Computed values

formula  space group  case  theory  remark  result
Sn2GaAs  No. 122  -  DFT-PBEsol  -  density of states within about 0.4 eV of the Fermi energy 0.096 states/eV per atom; Hill-averaged shear modulus G_H 25.60 GPa; E_VRH 65.43 GPa; stiffness matrix element C11 72.15 GPa; stiffness matrix element C12 38.01 GPa; stiffness matrix element C13 37.07 GPa
InCdAsS(11-20) surface  No. 160  12.7 Å slab  DFT-HSE06  -  surface energy per unit area 0.44 J/m²
wurtzite ZnS  -  antimony substitutional on zinc, 12.5% Sb substitution  DFT-PBEsol  -  lattice parameter a 3.781 angstrom; lattice constant c 6.411 angstrom; average of the 4 shortest interatomic distances from the doping site 2.685 angstrom; ΔV/V (per-atom volumes) 4.177 %
GaInAg2Ca4  No. 166  -  PET-MAD-S 1.6 (machine-learned potential)  -  incompressibility 46 GPa
AuCrSe4  No. 10  molybdenum substitutional on chromium, substituted fraction x = 1/4  DFT-r2SCAN  -  lattice parameter a 5.118 angstrom; b 3.730 angstrom; lattice constant c 7.221 angstrom; average of the 6 shortest interatomic distances from the doping site 2.610 angstrom; ΔV/V (per-atom volumes) 1.284 %
SnSrBa2O  No. 123  -  PBE0  -  average volume per atom 30.8 Å³/atom
Nb3Te4  No. 176  -  DFT-r2SCAN  -  density of states within about 0.4 eV of the Fermi energy 0.412 states/eV per atom
In2Zr(0 0 1) surface  No. 141  6.8 Å slab  DFT-HSE06  doubtful: it includes the strain energy of another functional's geometry  surface energy per unit area 1.17 J/m²
Ni2Pd4Ge2Si  No. 38  zinc substitutional on palladium (site 1 of 3), substituted fraction x = 1/16  DFT-PBEsol  -  substitution energy E_sub 0.89 eV
ReTe2  -  neutral tellurium vacancy (site 3 of 4) in a sheet, supercell size: 36 atoms  HISS  -  calculated maximum gap around the Fermi energy 1.225 eV; calculated occupied-unoccupied gap 1.225 eV
V5O12  No. 1  neutral oxygen vacancy (site 8 of 12), 34-atom cell, O-rich growth conditions  WC  doubtful: it includes the strain energy of another functional's geometry  defect formation enthalpy ΔH_f 3.16 eV
Pd4CaGe2(0 0 1) surface  No. 136  7.7 Å slab  DFT-r2SCAN  -  calculated band gap 0.00 eV
SnClBr  No. 62  neutral interstitial hydrogen atom, supercell size: 24 atoms  DFT-HSE06  -  calculated maximum gap around the Fermi energy 3.095 eV; calculated occupied-unoccupied gap 0.000 eV
W7Ti  No. 229  neutral tungsten vacancy (next to 8 W), 32-atom cell, W-rich growth conditions  DFT-HSE06  doubtful: it includes the strain energy of another functional's geometry  defect formation enthalpy ΔH_f 5.23 eV
Pd7Fe2(0 0 1) surface  No. 69  11.6 Å slab  optPBE-vdW  -  calculated band gap 0.00 eV
Pd13Te3  Fd-3m  -  optB88-vdW  doubtful: it includes the strain energy of another functional's geometry  heat of formation -0.17 eV atom⁻¹